* β-silicon carbide, platinum replacing carbon (PtC), charge q = 0, n_def = 1×10²⁰ cm⁻³: HSE06 (partly with r²SCAN force constants) + T-matrix and Boltzmann transport (remark: the same calculation in r2SCAN missed its lab check; from a small supercell, whose images affect the defect strongly) mean rate of pure mass-difference scattering of phonons by defects at 2 THz 4.7 ns⁻¹, mean rate of pure mass-difference scattering of phonons by defects at 3 THz 65 ns⁻¹, mean rate of pure mass-difference scattering of phonons by defects at 4 THz 840 ns⁻¹, mean rate of pure mass-difference scattering of phonons by defects at 6 THz 130 ns⁻¹, mean rate of pure mass-difference scattering of phonons by defects at 8 THz 66 ns⁻¹, mean rate of pure mass-difference scattering of phonons by defects at 12 THz 78 ns⁻¹
* the gas-phase dissociative ionization e⁻ + ScCl3(OMe2) → ScCl2(OMe2) + Cl⁺ + 2 e⁻: r²SCAN-D4//ωB97X-D3(BJ) (remark: not checked against measurements) thermochemical threshold Eth(0 K) 18.31 eV
* amorphous InGaZnO4 of low density (5.53 g/cm³), O atom (neighbours Ga at 1.77 Å (which has 4 O), Zn at 1.91 Å (4 O), Zn at 1.94 Å (5 O)), defect-free, quenched sample 2, 1 eV broadening, energy scale calibrated to ZnO's measured peak: LAK with a full core hole on r²SCAN geometries (remark: not checked against measurements; a learned potential made the glass) O K-edge XAS peak cross-section (1st of 2 peaks) 1.18 Mb, oxygen K-edge photoabsorption cross section at peak 2 of 2 0.99 Mb
* SiI2 adsorbed on Si-terminated ZrSi2(021) (axes c < a < b): r²SCAN+rVV10//rev-vdW-DF2 (remark: the same calculation in rev-vdW-DF2 missed its lab check) chemisorption or physisorption energy (negative if bound) -2.81 eV, formation energy relative to HI(g), SiH₄(g) and H₂(g) -2.63 eV
* Co(0001) (clean surface), butylphosphonic acid adsorbed, lateral cell area 1.47 nm², under 10 Pa of gas: transition-state theory on r²SCAN+rVV10 log10 θeq of the intact molecule at 250 °C, neglecting reactions 0.0
* gas-phase reaction SiI2 → SiI + I: optB88-vdW//PBE0-D3(BJ) reaction enthalpy ΔrH at T = 298 K 271.7 kJ mol⁻¹
* the gas-phase reaction HfCpCl3 + Si(NH2)4 → Hf(NHSi(NH2)3)Cl3 + CpH, second reactant: a molecular model of an amino group; surface modeled: silicon nitride: PBE0-D3(BJ)//ωB97X-D3(BJ) (remark: not checked against measurements; another of the model's groups binds in the highest saddle, which may lie too low) singlet TS enthalpy relative to isolated reactants (T = 298 K) 40.5 kJ mol⁻¹
* acid hydrolysis of the Y–O bond in the Y₂O₃ cluster model Y(OH)₂(H₂O)-OY(OH)₂(H₂O) by aqueous H₃O⁺, hydrolytic pathway, 1 M etchant, 3 added explicit waters: r²SCAN-D4/SMD//B3LYP-D4 (remark: this method missed its lab check; the metal has fewer neighbors than in many solids, so may react far more easily than its film; the metal may hold too few waters; ωB97M-V's barriers on metals are below measured ones; forms with a further bridge, which can be much lower, were left out) ΔG‡ at 25 °C (maximum rise in G from the reactants or any prior minimum) 47.2 kJ mol⁻¹, log10 of the Eyring rate constant per bond (s⁻¹) at 25 °C and 1 M etchant 4.5
* beta-Ga2O3 (space group C2/m), F on O's site next to a vacancy of Ga, charge +1, spin 3/2, on the Ga site with 4 O at a mean 1.84 Å and the O site with 3 Ga at a mean 1.91 Å, about Cs symmetry, nucleus: Ga with 4 O at 1.82 to 1.87 Å, 1.87 Å from the atom with the most spin, mean of 2 alike: PBEsol on HSE06 geometries (remark: the ground state is unsure; the isotropic part lacks core polarization) Fermi contact term for ⁶⁹Ga -32.4 MHz, anisotropic part (A∥ − a_iso)/2 of the ⁶⁹Ga hyperfine interaction 0.57 MHz
* diamond-cubic Ge (space group Fd-3m), interstitial B, charge +1: HSE06 (remark: from a small supercell, whose images affect the defect strongly) dNN(B–Ge) 2.14 Å, B–Ge stretching force constant for the nearest Ge atom 6.4 eV/Å², d(B–Ge) for the 2nd closest Ge atom 2.18 Å, k_stretch(B–Ge) for the 2nd closest Ge atom to B 5.3 eV/Å², distance from B to each of its 3rd to 5th closest Ge neighbors 2.34 Å, spring constant for stretching between boron and the 3rd to 5th closest germanium atoms 2.1 eV/Å²
* In-Ga-O in the amorphous phase (In:Ga at. ratio 1:2), O atom (bonded to 1 In and 2 Ga at 1.81 to 2.18 Å), defect-free, melt-quenched sample 2: LAK on r²SCAN geometries (remark: such values missed their lab check; a learned potential made the glass) C_Q(¹⁷O) 5.47 MHz
* reaction TiI4* + SiH3* → TiI3* + SiH3I* on Si-terminated C49-TiSi2(021) (axes a < c < b): optB88-vdW//rev-vdW-DF2 (remark: this method puts whole depositions too far uphill; the surface itself rearranges) ΔE_rxn (species adsorbed separately) 1.02 eV